First-principles data

MgS/MgS0.875Te0.125 on GaAs(110) by HSE06 + spin-orbit coupling => ΔEc (MgS0.875Te0.125 relative to MgS) -0.0486 eV, ΔEv (MgS relative to MgS0.875Te0.125) -1.04 eV, calculated band gap of MgS 4.53 eV, calculated band gap of MgS0.875Te0.125 3.44 eV
junction between GaAs and AlP0.625As0.375, (001) orientation, at the in-plane lattice constant of GaAs by HSE06 + spin-orbit coupling => ΔEc (AlP0.625As0.375 relative to GaAs) -0.186 eV, ΔEv (GaAs relative to AlP0.625As0.375) 0.778 eV, calculated band gap of GaAs 1.30 eV, calculated band gap of AlP0.625As0.375 1.90 eV
junction between Cd0.375Hg0.625S and CdS, (001) orientation, at the in-plane lattice constant of InP by HSE06 + spin-orbit coupling => ΔEc (CdS relative to Cd0.375Hg0.625S) 0.733 eV, ΔEv (Cd0.375Hg0.625S relative to CdS) 0.432 eV, calculated band gap of Cd0.375Hg0.625S 0.926 eV, calculated band gap of CdS 2.09 eV
junction between ZnSe and Zn0.9375Mg0.0625S0.75Te0.25, (001) orientation, at the in-plane lattice constant of GaAs by HSE06 + spin-orbit coupling => ΔEc (Zn0.9375Mg0.0625S0.75Te0.25 relative to ZnSe) 0.104 eV, ΔEv (ZnSe relative to Zn0.9375Mg0.0625S0.75Te0.25) -0.168 eV, calculated band gap of ZnSe 2.32 eV, calculated band gap of Zn0.9375Mg0.0625S0.75Te0.25 2.25 eV
junction between Ga0.6875In0.3125As and In0.0625Al0.9375As0.1875P0.8125, (001) orientation, at the in-plane lattice constant of GaAs by HSE06 + spin-orbit coupling => ΔEc (In0.0625Al0.9375As0.1875P0.8125 relative to Ga0.6875In0.3125As) 0.121 eV, ΔEv (Ga0.6875In0.3125As relative to In0.0625Al0.9375As0.1875P0.8125) 0.904 eV, calculated band gap of Ga0.6875In0.3125As 0.878 eV, calculated band gap of In0.0625Al0.9375As0.1875P0.8125 1.90 eV
junction between In0.3125Al0.6875As0.6875Sb0.3125 and Al0.9375Ga0.0625As0.1875Sb0.8125, (110) orientation, at the in-plane lattice constant of InP0.8125Sb0.1875 by HSE06 + spin-orbit coupling => ΔEc (Al0.9375Ga0.0625As0.1875Sb0.8125 relative to In0.3125Al0.6875As0.6875Sb0.3125) 0.261 eV, ΔEv (In0.3125Al0.6875As0.6875Sb0.3125 relative to Al0.9375Ga0.0625As0.1875Sb0.8125) -0.221 eV, calculated band gap of In0.3125Al0.6875As0.6875Sb0.3125 1.30 eV, calculated band gap of Al0.9375Ga0.0625As0.1875Sb0.8125 1.34 eV
junction between Ag0.5K0.5NbO3 and KSb0.75Nb0.25O3, (001) orientation, at the in-plane lattice constant of SrTiO3 by a dielectric-dependent hybrid + spin-orbit coupling (remark: this method failed a lab check: barrier for electrons) => ΔEc (KSb0.75Nb0.25O3 relative to Ag0.5K0.5NbO3) 0.0621 eV
junction between Ga0.3125In0.6875As and AlSb0.75As0.25, (001) orientation, at the in-plane lattice constant of InAs by HSE06 + spin-orbit coupling => ΔEc (AlSb0.75As0.25 relative to Ga0.3125In0.6875As) 1.20 eV, ΔEv (Ga0.3125In0.6875As relative to AlSb0.75As0.25) 0.00628 eV, calculated band gap of Ga0.3125In0.6875As 0.205 eV, calculated band gap of AlSb0.75As0.25 1.41 eV